Simulation summary

## Bi2In2Au3AgSn2 (space group P3m1)
HSE06 results
remark: doubtful: it includes the strain energy of another functional's geometry
mixing energy relative to SnAu2InBi and SnAg2InBi in the P3m1 structure: 6.253 meV/atom

## BiInAuAgSn (space group P3m1)
HSE06 results
remark: doubtful: it includes the strain energy of another functional's geometry
mixing energy relative to SnAu2InBi and SnAg2InBi in the P3m1 structure: 73.59 meV/atom